Calculated properties

## hafnium monohydride [R3̄m]
phonons alone in PBEsol, at 300 K results
electron mean free path at 300 K: 4.0 nm

## MoSi [Pm3̄m]
DFT-r2SCAN results
remark: the magnetic order is undecided
site magnetic moment (max.): 0.14 μ_B
saturation magnetization: 0.08 T
absolute spin polarisation at the Fermi level: 2 %
min(E_non-FM) − E_FM: 1 meV per magnetic atom

## LaZnPb [P63/mmc]
DFT-r2SCAN results
net magnetic moment μ: 0.0 Bohr magnetons per atom

## NaTl-type NaIn
DFT-r2SCAN results
ΔE_f: -0.3 eV/atom